| Crystal | Case | Functional | Remark | Oxygen-17 quadrupolar coupling C_Q [MHz] |
|---|---|---|---|---|
| amorphous Ga-Zn mixed oxide with a molar Ga-to-Zn ratio of 5:1 | O atom (bonded to 3 Ga at 1.86 to 1.90 Å), pristine structure from quench run 8 | HSE06 on r2SCAN geometries | such values missed their lab check; a learned potential made the glass | 5.94 |
| amorphous In-Ga-Zn oxide (In:Ga:Zn = 1:4:1) | O atom (bonded to 3 Ga and 1 Zn; 3.94 Å from the defect) at interstitial H (charge -1; as a hydroxyl; nearest metals Ga at 2.3 Å, Ga at 2.5 Å, Ga at 2.5 Å, Ga at 2.9 Å and In at 3.3 Å) | LAK on r2SCAN geometries | such values missed their lab check; a learned potential made the glass; metals trap two of the electrons, and in HSE06 such forms are almost never as stable as charge +1; includes a lasting rearrangement of the glass | 3.01 |